Crystal & Space group & Functional & Calculated smallest direct gap [eV] \\
\hline
GaIn$_6$YN$_8$ & P3m1, trigonal & MGGAC & 0.665 \\